{"formula": "Nb4Pt4In3Ga", "sg": "Pmm2", "case": "(010) surface", "xc": "r2SCAN+rVV10", "γ_surf [J m⁻²]": 1.56}
{"formula": "MgAlSbSe", "sg": "R3m", "xc": "r2SCAN+rVV10", "shear elastic modulus [GPa]": 23, "modulus of elasticity in tension [GPa]": 60}
{"formula": "CuMg6Ni11O18", "sg": "P-1", "xc": "r2SCAN+U", "density [g/cm^3]": 5.73, "energy relative to competing phases [meV atom⁻¹]": 17}
{"formula": "strontium copper platinum oxide Sr7Cu24PtO32", "sg": "Cmm2", "xc": "r2SCAN+U", "bulk modulus [GPa]": 94}
{"formula": "barium thorium ruthenium sulfide BaTh3RuS3", "sg": "P4/mmm", "xc": "r2SCAN+rVV10", "volume [A^3/atom]": 25.5}
{"formula": "CsCl-type CaPd", "sg": "Pm-3m", "case": "(110) surface", "xc": "r2SCAN", "γ_surf [J m⁻²]": 0.78}
{"formula": "BaCuGa", "sg": "P213", "xc": "r2SCAN", "magnetization M [μB/atom]": 0.00}
{"formula": "mercury indium tin phosphide HgIn2SnP4", "sg": "P-42m", "xc": "r2SCAN+rVV10", "density [g/cm^3]": 5.53, "energy relative to competing phases [meV atom⁻¹]": 33, "cohesion energy [eV atom⁻¹]": 3.12}